Simulation summary

Boltzmann equation in PET-MAD, on a structure that the potential relaxed and DFT didn't gives Be<sub>2</sub>Nb<sub>2</sub>O<sub>5</sub> (space group R3m, rhombohedral) (temperature: 300, grain: 20) a κ<sub>l</sub>,avg (grain size 20 nm, 300 K, MLIP-BTE) of 13.45 W/(m K).